First-principles data

| Crystal | Case | Method | Principal component of A(¹⁴N) with the smallest absolute value [MHz] | ¹⁴N principal hyperfine coupling constant (middle by magnitude) [MHz] | ¹⁴N hyperfine A-tensor eigenvalue with the largest absolute value [MHz] | Core spin-polarisation contribution to the ¹⁴N Fermi contact term [MHz] |
|---|---|---|---|---|---|---|
| β-N$_4$Si$_3$ | Os at the Si position (Os$_{\mathrm{Si}}$), charge +1, spin 1/2, about Cs symmetry, nucleus: N with 2 Si at 1.73 to 1.75 Å and 1 Os at 1.88 Å, 1.88 Å from the atom with the most spin, mean of 2 alike | hybrid DFT (HSE06) | -4.20 | -4.51 | 21.9 | -8.09 |